Simulation summary

trigonal Y2ZnGa3 in P3m1, trigonal by PET-MAD-S 1.6 (machine-learned potential) => bulk elastic modulus 70 GPa
tetragonal HfZrCN in P4mm, tetragonal, niobium at the zirconium position (NbZr) (next to 2 C and 4 N), substituted fraction x = 1/12 by PBEsol => DOS near EF (about ±0.4 eV) 0.239 states/eV per atom
Fe2C, (010) thin film, with a thickness of about 10 Å by PBEsol => magnetization M 0.97 μ_B/atom
BSi2P in I-42d by PBEsol => lowest Γ-point phonon frequency excluding acoustic modes (imaginary reported as negative) 195.2 cm^-1
monoclinic Mg6ZnGa in C2/m, monoclinic, neutral carbon interstitial (C(i)), 32-site supercell, all Δμ = 0 relative to the elemental phases by PBEsol => E_form 0.84 eV
orthorhombic ordered PbSe0.4Te0.6 in Fmmm, orthorhombic, indium at the lead position (InPb) (next to 5 Se and 1 Te), substituted fraction x = 1/15 by HSE06 => calculated E_gap (HOMO-LUMO) 0.000 eV
orthorhombic CaYPt2 in Amm2, orthorhombic, (110)-oriented surface, 10.0 Å thick film by HSE12s => DOS near EF (about ±0.2 eV) 0.412 states/eV per atom
tetragonal FeCo5Al4 in P4/mmm, tetragonal, (110)-oriented surface, 6.0 Å thick film by r2SCAN (remark: doubtful) => vacuum work function 4.86 eV
tetragonal TiNbAl6 in P4/mmm, tetragonal by r2SCAN => ρ_calc 4.038 g/cm³, ⟨dNN⟩ 2.786 angstrom, average distance between Ti and its 12 nearest neighbours 2.792 angstrom, average distance between Nb and its 12 nearest neighbours 2.813 angstrom
tetragonal Ga4Fe4N in I4/mmm, tetragonal by SevenNet-0 (machine-learned potential) (remark: doubtful: the cell and its end members may not have kept one structure) => formation energy referenced to the I4/mmm phases of Fe8N and Ga8N -7.543 meV atom⁻¹
orthorhombic Ba4Au3Al in Pmm2, orthorhombic, neutral barium vacancy (VBa) (site 4 of 4), 32-site supercell, all Δμ = 0 relative to the elemental phases by r2SCAN => E_form 1.66 eV
CsAgBr2 in P4/nmm by LDA => calculated band gap 1.44 eV